Calculated properties

Compound & Theory & Energy from the start [eV] \\
\hline
Si: silicon with 4 Si added, in charge state +2, structure a3770e & PBEsol & 1.94 \\